Computed values

Within DFT (r2SCAN), Y on Zr's site next to Y on Zr's site in monoclinic ZrO2 (P21/c) (charge 0, atom: Y with 6 O at 2.16 to 2.31 Å, part of the defect) is found to have a Bader charge of Y (ground state) of 2.21 e. Within DFT (r2SCAN), yttrium in place of an tantalum atom in amorphous Ta75Si25 (average over sites) (remark: a learned potential made the glass) is found to have a Bader charge of Y of 1.22 e, a Bader volume of Y of 13.8 Å³, a magnetic moment of Y of 0 μB and a distance from Y to its nearest atom of 2.67 Å.